When a neutral aluminum vacancy in AlZn2SrSi [I4mm] (25-atom cell, from the pure elements) is calculated with OFR2 (remark: doubtful: it includes the strain energy of another functional's geometry), the defect formation enthalpy ΔH_f is 1.41 eV.

When a neutral hydrogen interstitial in Zr3Sc2CaN6 [P-1] (36-atom cell, from the pure elements) is calculated with vdW-DF3-opt2 (remark: doubtful: it includes the strain energy of another functional's geometry), the defect formation enthalpy ΔH_f is 1.07 eV.

When a neutral silicon vacancy (site 3 of 3) in Ni4Co2Hf3Si6 [C2/m] (45-atom cell, from the pure elements) is calculated with SevenNet-0 (machine-learned potential), the defect formation enthalpy ΔH_f is 2.20 eV.

We ran PBEsol on a neutral hydrogen interstitial in AlBAs2 [P1] (24-atom cell, from the pure elements) and found that its defect formation enthalpy ΔH_f is 1.09 eV.

When a neutral strontium vacancy in CdSrCs2Cl6 [Fm-3m] (40-atom cell, from the pure elements) is calculated with r2SCAN+D4 (remark: doubtful: it includes the strain energy of another functional's geometry), the defect formation enthalpy ΔH_f is 10.32 eV.

When neutral antisite lanthanum on the gold sublattice in AuLaBaTe3 [Cmcm] (36-atom cell, from the pure elements) is calculated with r2SCAN+D3(BJ)-ATM (remark: doubtful: it includes the strain energy of another functional's geometry), the defect formation enthalpy ΔH_f is 0.01 eV.

We ran PBEsol on a neutral Hf-on-Fe antisite in Hf2V3Fe [R-3m] (24-atom cell, from the pure elements) and found that its defect formation enthalpy ΔH_f is 2.15 eV.

We ran r²SCAN on neutral antisite platinum on the zinc sublattice in Zn2Pd9Pt [P4/mmm] (48-atom cell, from the pure elements) and found that its defect formation enthalpy ΔH_f is 1.10 eV.

When a neutral lanthanum vacancy in AlZnYLa [F-43m] (32-atom cell, from the pure elements) is calculated with LDA, the defect formation enthalpy ΔH_f is 1.87 eV.

When a neutral lithium interstitial in Ge8S3Te5 [Cm] (32-atom cell, from the pure elements) is calculated with PET-OMAD-S (machine-learned potential), the defect formation enthalpy ΔH_f is -0.81 eV.

We ran PET-OMAD-S (machine-learned potential) on a neutral indium interstitial in GaInHf4 [P4/mcc] (24-atom cell, from the pure elements) and found that its defect formation enthalpy ΔH_f is 3.68 eV.

When a neutral Si-on-Mg antisite in Mg2Pt4AlSi3 [P-4m2] (40-atom cell, from the pure elements) is calculated with PBEsol, the defect formation enthalpy ΔH_f is 2.06 eV.